DFT results

## CoO4SmSr [I4mm]
r²SCANh results
remark: 4f levels left out
computed band gap: 2.1 eV

## (110)-oriented Al2Ca5Sb6 surface [Pbam]
r²SCAN+rVV10 results
E_surf: 0.8 J m-2